Calculated properties

The (10-10) face of CdMgO2 (R-3m) (4.5 Å film) was studied in DFT (PBEsol), where its mean nearest-neighbour distance equals 2.007 Å, its film thickness (nucleus to nucleus) equals 4.639 Å and its minimum nearest-neighbour distance equals 1.853 Å.

Zn4SnSiGe2N8 (P1) was studied in PET-OMat-S (machine-learned potential), where its Hill-averaged shear modulus GH equals 89.84 GPa, its E_Hill equals 226.1 GPa, its highest Γ-point phonon frequency of the simulation cell equals 805.2 1/cm, its enthalpy of mixing ΔH_mix from the Pc end members Zn2SnGeN4 and Zn2SiGeN4 equals 0.035 meV atom⁻¹, its Poisson's ratio (Voigt–Reuss–Hill average) equals 0.258 and its longitudinal sound speed in the polycrystalline material equals 6.906 km/s.

Li4AgCl5 (I4/mmm) was studied in DFT (PBE), where its average volume per atom equals 18.7 Å³ per atom.

Within revPBE+D3(BJ), the (110) surface of Na2Te (Fm-3m) (15.5 Å film) is found to have a calculated Eg (direct) of 2.221 eV.